Simulation summary

Calculations on Sc2CuAsSe2 in R3m, rhombohedral (wavelength: 248) with hybrid DFT (HSE06) yield an index of refraction at λ = 248 nm (HSE06) of 2.35 and a double refraction at 248 nm calculated from HSE06 hybrid-functional bands of 0.154.
Calculations on IrSnGaPtS2 in P2_1, monoclinic (wavelength: 248) with hybrid DFT (HSE06) yield an index of refraction at λ = 248 nm (HSE06) of 2.88 and a double refraction at 248 nm calculated from HSE06 hybrid-functional bands of 0.547.
With hybrid DFT (HSE06), we obtain for SnAl4GeTe2 in I-42m, tetragonal (wavelength: 248) an index of refraction at λ = 248 nm (HSE06) of 2.58 and a double refraction at 248 nm calculated from HSE06 hybrid-functional bands of 0.130.
Calculations on AlZnSbTe in Pmm2, orthorhombic (wavelength: 248) with hybrid DFT (HSE06) yield an index of refraction at λ = 248 nm (HSE06) of 2.83 and a double refraction at 248 nm calculated from HSE06 hybrid-functional bands of 0.352.